Computed values

An O atom (neighbours Zn at 1.91 Å (which has 3 O), Zn at 1.98 Å (4 O), Zn at 1.98 Å (4 O), Zn at 2.07 Å (4 O); 3.52 Å from the defect) at an O vacancy (charge +1; the missing O was bonded to 1 In and 2 Zn; nearest metals Zn at 1.9 Å, Zn at 1.9 Å, In at 2.3 Å, Zn at 2.8 Å and Zn at 3.1 Å) in amorphous In-Ga-Zn oxide (In:Ga:Zn = 5:1:6) was studied in HSE06 on r²SCAN geometries (remark: a learned potential made the glass; it may ionize in a larger cell; this form is never the stable one in HSE06), where its s-orbital spin population in the atom's PAW sphere equals 0.003 electrons and its p component of the local spin magnetization in the PAW sphere equals 0.029 electrons.

Within LAK on r²SCAN geometries, an O atom (neighbours Ga at 1.85 Å (which has 3 O), Ga at 1.91 Å (4 O), Ga at 2.04 Å (5 O); 2.05 Å from the defect) at an O vacancy holding one H (charge 0; as H on metal; the missing O was bonded to 2 Ga and 1 Zn; nearest metals Ga at 1.6 Å, Zn at 2.1 Å, Ga at 2.3 Å, Ga at 3.1 Å and Zn at 3.1 Å) in amorphous In-Ga-Zn oxide (In:Ga:Zn = 1:2:1) (remark: a learned potential made the glass; this form is never the stable one in HSE06) is found to have a s-orbital spin population in the atom's PAW sphere of 0.004 electrons and a p component of the local spin magnetization in the PAW sphere of 0.045 electrons.

A Zn atom (neighbours O at 1.94, 1.97, 2.01 and 2.02 Å; nearest metal Ga at 3.17 Å; 5.7 Å from the defect) at an O vacancy holding one H (charge 0; as H on metal; the missing O was bonded to 1 In, 1 Ga and 2 Zn; nearest metals Ga at 1.6 Å, Zn at 1.9 Å, In at 2.6 Å, Zn at 2.6 Å and Zn at 3.6 Å) in a-In–Ga–Zn–O with cation ratio In:Ga:Zn = 1:3:2 was studied in HSE06 on r²SCAN geometries (remark: a learned potential made the glass; it may ionize in a larger cell; this form is never the stable one in HSE06), where its s-orbital spin population in the atom's PAW sphere equals 0.003 electrons, its p component of the local spin magnetization in the PAW sphere equals 0.002 electrons and its d-projected spin population within the atomic PAW sphere equals 0.001 electrons.

An O atom (neighbours Zn at 1.97 Å (which has 5 O), Zn at 2.00 Å (4 O), In at 2.12 Å (5 O), Ga at 2.18 Å (5 O); 3.47 Å from the defect) at an O vacancy (charge +1; the missing O was bonded to 2 In, 1 Ga and 1 Zn; nearest metals Zn at 2.2 Å, In at 2.3 Å, In at 2.3 Å, Ga at 2.5 Å and Zn at 3.3 Å) in InGaZnO4 (amorphous) was studied in r2SCAN (remark: a learned potential made the glass; the structure isn't a minimum in HSE06; it may ionize in a larger cell; this form is never the stable one in HSE06), where its s-orbital spin population in the atom's PAW sphere equals 0.007 electrons and its p component of the local spin magnetization in the PAW sphere equals 0.053 electrons.

Within HSE06 on r²SCAN geometries, an In atom (neighbours O at 2.15, 2.18, 2.18, 2.20, 2.23 and 2.41 Å; nearest metal Zn at 3.11 Å; 5.15 Å from the defect) at an O vacancy (charge +1; the missing O was bonded to 2 In and 1 Zn; nearest metals In at 1.5 Å, In at 2.5 Å, Zn at 2.7 Å, Ga at 3.2 Å and In at 3.5 Å) in a-In–Ga–Zn–O with cation ratio In:Ga:Zn = 3:1:1 (remark: a learned potential made the glass; this form is never the stable one in HSE06) is found to have a s-orbital spin population in the atom's PAW sphere of 0.003 electrons, a p component of the local spin magnetization in the PAW sphere of 0.002 electrons and a d-projected spin population within the atomic PAW sphere of 0.001 electrons.

Within LAK on r²SCAN geometries, an O atom (neighbours Ga at 1.85 Å (which has 4 O), Zn at 1.93 Å (4 O), Zn at 1.95 Å (3 O); 3.22 Å from the defect) at an O vacancy (charge +1; the missing O was bonded to 4 Zn; nearest metals Zn at 1.8 Å, Zn at 1.9 Å, Zn at 2.0 Å, Zn at 2.3 Å and Ga at 3.5 Å) in a-In–Ga–Zn–O with cation ratio In:Ga:Zn = 1:1:4 (remark: a learned potential made the glass; this form is never the stable one in HSE06) is found to have a s-orbital spin population in the atom's PAW sphere of 0.002 electrons and a p component of the local spin magnetization in the PAW sphere of 0.048 electrons.

Within HSE06 on r²SCAN geometries, a Ga atom (neighbours O at 1.82, 1.86 and 1.93 Å; nearest metal Ga at 3.13 Å; 1.81 Å from the defect) with the most spin in its sphere at an O vacancy (charge +1; the missing O was bonded to 3 Ga; nearest metals Ga at 1.8 Å, Ga at 2.0 Å, Ga at 2.3 Å, Ga at 3.2 Å and Ga at 3.7 Å) in amorphous Ga-Zn-O with Ga:Zn = 5:1 (remark: a learned potential made the glass; this form is never the stable one in HSE06) is found to have a s-orbital spin population in the atom's PAW sphere of 0.124 electrons, a p component of the local spin magnetization in the PAW sphere of 0.114 electrons and a d-projected spin population within the atomic PAW sphere of 0.008 electrons.

An O atom (neighbours Zn at 1.89 Å (which has 4 O), Zn at 1.89 Å (3 O), Zn at 1.91 Å (4 O); 3.76 Å from the defect) at an O vacancy (charge +1; the missing O was bonded to 4 Zn; nearest metals Zn at 1.6 Å, Zn at 2.1 Å, Zn at 2.7 Å, Zn at 2.7 Å and Ga at 3.2 Å) in amorphous Ga-Zn oxide (Ga:Zn = 1:5) was studied in LAK on r²SCAN geometries (remark: a learned potential made the glass; this form is never the stable one in HSE06), where its s-orbital spin population in the atom's PAW sphere equals 0.003 electrons and its p component of the local spin magnetization in the PAW sphere equals 0.038 electrons.